DFT results

At the r²SCAN level, Au1 Ni1 Pd2 (10-10) (R-3m) (5.6 Å film) shows a vacuum work function of 4.9 eV.
According to r²SCAN, Au1 P1 Sr1 (100) (Cmc2₁) (12.0 Å film) has a surface formation energy of 0.5 J/m².